| Crystal | Space group | Case | Functional | Result |
|---|---|---|---|---|
| TiMn15Ni16 | Fm-3m | - | DFT (r2SCAN) | shear elastic modulus 61 GPa; tensile modulus 162 GPa |
| MgZr3N4 | I4/mmm | dilute Cu solute | DFT (r2SCAN) | Cu solution enthalpy 1.38 eV; Cu dissolution enthalpy under solute-saturated conditions 1.38 eV; relaxation volume of the Cu solute 1.0 Å³; heat of solution at saturation minus that from the element 0.00 eV |
| LiMn(PO4)F | No. 2 | - | r2SCAN+U | E_f -2.54 eV atom⁻¹ |
| AgCu2AsTe4 | No. 121 | neutral vacant Cu site | DFT (r2SCAN) | ΔM_tot per vacancy 0.00 μB |